Crystal & Symmetry & Theory & Result \\
\hline
orthorhombic AlGa3NP3 & Pmm2 & SCAN+rVV10 & mean electron effective mass 0.19 electron masses \\
tetragonal AgIn2LiSe4 & I-4 & PBEsol+D3 & hole mass (harmonic mean over directions) 0.355 m_e \\
rhombohedral CRhV2 & R3m & DFT (LDA) & volume 10.9 Å³ per atom \\
TiGeSi & Imm2 & DFT-PBEsol & formation energy -0.41 eV per atom \\